HISS predicts that MnAuO3 (P21/m, no. 11) (remark: not the ground state) has a maximum spin magnetic moment on a single atom of 3.490 μ_B.